wurtzite ZnO with Mg on 50% of the cation sites, (0001) film at +1% biaxial strain, one quasi-random Zn24Mg24O48 cell, lowest unconstrained path found for polarization reversal in 48 formula units / r2SCAN (remark: not checked against measurements) / switching barrier: 50.3 meV per formula unit
amorphous indium-gallium oxide (1:2 In:Ga), O atom (bonded to 3 Ga; 3.76 Å from the defect) at interstitial H (charge -1; as a hydroxyl; nearest metals Ga at 2.4 Å, In at 2.5 Å, In at 2.8 Å, Ga at 2.9 Å and Ga at 3.0 Å) / r2SCAN (remark: not checked against measurements; a learned potential made the glass; it may ionize in a larger cell; metals trap two of the electrons, and in HSE06 such forms are almost never as stable as charge +1; without the cell's charged background, about 0.2 eV higher per unit of positive charge; with the core hole its sign may differ) / initial-state O 1s binding-energy shift (relative to its element's mean in the defect-free film): -0.08 eV / initial-state O 1s binding-energy shift (relative to the same atom without the defect): 0.09 eV
orthorhombic PdSi (palladium monosilicide) (space group Pnma, no. 62), shear displacement by [100] across the (010) plane, between atomic planes 1.72 Å apart, axes b < a < c / PBEsol on r²SCAN geometries (remark: not checked against measurements) / unstable stacking fault energy (relaxed only along the normal): 1384 mJ/m²
amorphous In-Ga-Zn oxide (In:Ga:Zn = 2:3:1), Ga atom (bonded to 4 O; 3.63 Å from the defect) at an O vacancy holding one H (charge -1; as H on metal; the missing O was bonded to 1 In and 2 Ga; nearest metals Ga at 1.6 Å, Ga at 2.2 Å, In at 2.5 Å, Ga at 2.7 Å and Ga at 3.5 Å) / LAK on r²SCAN geometries (remark: such values missed their lab check; a learned potential made the glass; it may ionize in a larger cell; metals trap two of the electrons, and in HSE06 such forms are almost never as stable as charge +1) / quadrupole coupling C_Q of ⁷¹Ga: 22.5 MHz
amorphous InGaZnO4, O atom (neighbours Ga at 1.90 Å (which has 5 O), Zn at 2.01 Å (5 O), In at 2.12 Å (6 O), Zn at 2.44 Å (4 O), In at 2.64 Å (6 O); 2.62 Å from the defect) at interstitial H (charge -1; as H on metal; nearest metals Zn at 1.6 Å, In at 2.1 Å, Zn at 2.8 Å, In at 3.0 Å and Ga at 3.3 Å) / r2SCAN (remark: not checked against measurements; a learned potential made the glass; usually not the lowest form at this charge; without the cell's charged background, about 0.2 eV higher per unit of positive charge; with the core hole its sign may differ) / initial-state O 1s binding-energy shift (relative to its element's mean in the defect-free film): -0.32 eV / initial-state O 1s binding-energy shift (relative to the same atom without the defect): 0.39 eV
slab model of the orthorhombic Pca21 Hf<sub>0.5</sub>Zr<sub>0.5</sub>O<sub>2</sub> (101) surface (free-standing, 8 cation layers), polar axis c, Hf and Zr in alternate planes, at +3% biaxial strain, bare / r²SCAN+rVV10 (remark: not checked against measurements; includes the effect of the field from its faces' net charge; it may have no barrier to the lower form; only metastable) / excess stress per face along the cell's 5.19 Å edge (positive if tensile): -5.55 N/m / excess stress per face perpendicular to the cell's 5.19 Å edge (positive if tensile): -2.20 N/m / magnitude of the shear excess stress per face along the cell's 5.19 Å edge: 0.06 N/m
clean Si0.75Ge0.25(001)-2×1, band of the rock of SiH2 bonded to two Si (mixed with the wag of H bonded to two Si; motion of the slab's own bonds; the higher in wavenumber of 2 such; one mode per cell) at the reacting site after the step Si2H6(g) → Si2H5* + H* (at the two atoms of one dimer (bare Si and bare Si)), 2.4 nm² cell / rev-vdW-DF2 (remark: the product may have lower forms) / harmonic wavenumber: 474 cm-1
an O vacancy holding one H in amorphous In-Ga-Sn-Zn oxide (In:Ga:Sn:Zn = 2:1:1:2), charge +1, with H bonded to Zn at 1.74 Å, Ga at 1.80 Å, In at 2.11 Å, and 2.73 Å from the nearest O / r2SCAN (remark: a learned potential made the glass; this method's wavenumbers just missed their lab check) / highest harmonic wavenumber of H: 1253 cm-1 / Bader charge of H: -0.49 e
an isolated pair of neutral Ne and Ba atoms, lowest electronic state found, spin-unrestricted / scalar-relativistic r²SCAN / expectation value of S² (0.2 Å apart): 0.00 / expectation value of S² (0.25 Å apart): 0.00 / expectation value of S² (0.3 Å apart): 0.00 / expectation value of S² (0.4 Å apart): 2.03 / expectation value of S² (0.45 Å apart): 6.01 / expectation value of S² (0.5 Å apart): 6.01
a-SiO<sub>2</sub> surface at a coverage of 4.1 OH/nm², band of the symmetric Si-O stretch of O bonded to C and Si (mixed with the skeletal bend at Si bonded to C and three O; one mode per cell) at the reacting site after the step O-H* + SiPh(OMe)3 → O-SiPh(OMe)2* + MeOH, 1.5 nm² cell / PBEsol (remark: such values missed their lab check in r2SCAN+rVV10; one small patch, and a learned potential made the glass; the product may have lower forms) / harmonic wavenumber: 765 cm-1
clean (110) surface of NiAl, C atom (bonded to 2 O and C) of intact adsorbed EtCOOH, coverage 1.08 per nm² / r²SCAN ΔSCF on r²SCAN+rVV10 geometries (remark: its lab check passed, but had no case like this) / core-level C 1s binding energy (from the Fermi level, calibrated to one measured line): 287.79 eV
Si (space group Fd-3m), B on Si's site at the Lomer edge dislocation, Burgers vector 1/2⟨110⟩, line along ⟨110⟩, glide plane (001), core structure: 5/7 ring, one defect per 15.4 Å of line / HSE06 on r²SCAN geometries (remark: the same calculation in r2SCAN missed its lab check; the crystal between the cell's cores is strongly sheared) / binding energy to the dislocation (positive if they attract, Fermi level 0.23 eV above the valence band): 0.86 eV / binding energy to the dislocation (positive if they attract, Fermi level 0.93 eV above the valence band): 0.86 eV
monoclinic ZrO<sub>2</sub>, space group P21/c, doped with strontium (3.12% of cation sites) and containing 1.56% compensating oxygen vacancies, clamped to the polar phase's (001) plane at 0% biaxial strain, in its own lowest orientation, one quasi-random Zr31SrO63 cell / HSE06 on r²SCAN+rVV10 geometries (remark: not checked against measurements) / highest filled level relative to the polar Pca21 film's (aligned at the anions): -0.06 eV / lowest empty level relative to the polar Pca21 film's (aligned at the anions): 0.11 eV
substitutional nitrogen impurity (N_O) in an amorphous oxide of In and Ga in the atomic ratio 3:1, at an O site originally bonded to In at 2.14 Å, In at 2.19 Å, In at 2.28 Å / HISS (remark: a learned potential made the glass; not checked against measurements, and a related check on crystals missed; one site in one model) / transition level below conduction band (+1/-1): 0.60 eV / transition level above valence band (+1/-1): 2.69 eV
uncovered (110) face of tungsten, Cl atom (bonded to 3 W of the surface) of reacted ClF3 (split into Cl (on W) and 3 × F (on W)), coverage 0.88 per nm² / RPBE ΔSCF on r²SCAN+rVV10 geometries (remark: its lab check passed, but had no case like this; other products may be lower) / core-level Cl 2p3/2 binding energy (from the Fermi level, calibrated to one measured line): 199.67 eV
cubic Cu (copper) (space group Fm-3m, no. 225), Mo_Cu + H_i defect complex, 108-site supercell, 4.04 Å apart, sharing 1 host neighbour, H beside 6 Cu / RPBE on rescaled r²SCAN geometries (remark: not checked against measurements) / binding energy (positive if they attract): 0.064 eV